Simulation summary

At the PBEsol level, Zn3Hg3TeSe5 in P31m, no. 157 shows an enthalpy of mixing ΔH_mix from the P3m1 end members HgZnSe2 and HgZnTe2 of -1.817 meV/atom.